{"compound": "Na4InBr5", "space_group": "I4/m", "method": "DFT (LDA)", "remark": "doubtful: it includes the strain energy of another functional's geometry", "formation enthalpy [eV atom⁻¹]": -1.63}
{"compound": "CuAg3Cd2Ge2Se4Te4", "space_group": "P1", "method": "DFT-r2SCAN", "formation enthalpy [eV atom⁻¹]": -0.29}
{"compound": "Mo2WVSe5Te3", "space_group": "Pm", "method": "r²SCAN+D3(BJ)", "formation enthalpy [eV atom⁻¹]": -0.53}
{"compound": "Co2AgAl4", "space_group": "R-3m", "method": "MS0", "remark": "doubtful: it includes the strain energy of another functional's geometry", "formation enthalpy [eV atom⁻¹]": -0.22}
{"compound": "SrMg2In6", "space_group": "Immm", "method": "WC", "remark": "doubtful: it includes the strain energy of another functional's geometry", "formation enthalpy [eV atom⁻¹]": -0.17}
{"compound": "Li9SbAs2", "space_group": "Immm", "method": "PBEsol+D3(BJ)", "formation enthalpy [eV atom⁻¹]": -0.74}
{"compound": "PtV2S6", "space_group": "C2/m", "method": "r²SCAN+D3(BJ)", "formation enthalpy [eV atom⁻¹]": -0.84}
{"compound": "Ba2PoMnO6", "space_group": "Fm-3m", "method": "DFT-HSE06", "remark": "not the ground state; doubtful: it includes the strain energy of another functional's geometry", "formation enthalpy [eV atom⁻¹]": -1.99}
{"compound": "Pt3ZnPb2", "space_group": "Cmcm", "method": "DFT-PBEsol", "formation enthalpy [eV atom⁻¹]": -0.24}
{"compound": "Ti6CN2O3", "space_group": "C2/m", "method": "DFT-r2SCAN", "formation enthalpy [eV atom⁻¹]": -2.23}
{"compound": "MgYSn2", "space_group": "I4/mmm", "method": "MACE-MPA-0 (machine-learned potential)", "formation enthalpy [eV atom⁻¹]": -0.42}
{"compound": "La2In", "space_group": "Pnma", "method": "BLYP", "remark": "doubtful: it includes the strain energy of another functional's geometry", "formation enthalpy [eV atom⁻¹]": -0.27}
{"compound": "Au2Sn3", "space_group": "P63/mmc", "method": "DFT-PBEsol", "formation enthalpy [eV atom⁻¹]": -0.19}
{"compound": "Sr2IrGaO6", "space_group": "C2/m", "method": "DFT-r2SCAN", "formation enthalpy [eV atom⁻¹]": -2.16}
{"compound": "ordered Mg0.25Cd0.75Se0.25S0.25Te0.5", "space_group": "Cm", "method": "PET-OMat-S (machine-learned potential)", "formation enthalpy [eV atom⁻¹]": -0.68}
{"compound": "Pd2CuAl", "space_group": "I4/mmm", "method": "MS0", "remark": "doubtful: it includes the strain energy of another functional's geometry", "formation enthalpy [eV atom⁻¹]": -0.72}
{"compound": "Ti3Mo3Ge2Si", "space_group": "P-62m", "method": "r²SCAN+SOC", "remark": "doubtful: it includes the strain energy of another functional's geometry", "formation enthalpy [eV atom⁻¹]": -0.55}
{"compound": "WNi3Zn2", "space_group": "P4/mmm", "method": "MS-PBEl", "remark": "doubtful: it includes the strain energy of another functional's geometry", "formation enthalpy [eV atom⁻¹]": -0.15}
{"compound": "In3Ga2AlP4Sb2", "space_group": "Cm", "method": "AM05", "remark": "doubtful: it includes the strain energy of another functional's geometry", "formation enthalpy [eV atom⁻¹]": -0.17}
{"compound": "TaIrGe", "space_group": "F-43m", "method": "SG4", "remark": "doubtful: it includes the strain energy of another functional's geometry", "formation enthalpy [eV atom⁻¹]": -0.60}
{"compound": "Co2AgCu", "space_group": "I4/mmm", "method": "DFT (LDA)", "remark": "doubtful: it includes the strain energy of another functional's geometry", "formation enthalpy [eV atom⁻¹]": 0.41}
{"compound": "Zr2VTe6", "space_group": "C2/m", "method": "HSE06+D3(BJ)", "remark": "doubtful: it includes the strain energy of another functional's geometry", "formation enthalpy [eV atom⁻¹]": -0.82}
{"compound": "La3CrAl3Ge2", "space_group": "P-62m", "method": "SevenNet-l3i5 (machine-learned potential)", "formation enthalpy [eV atom⁻¹]": -0.56}
{"compound": "Sc8Ni6InSn", "space_group": "P2/m", "method": "DFT (LDA)", "remark": "doubtful: it includes the strain energy of another functional's geometry", "formation enthalpy [eV atom⁻¹]": -0.49}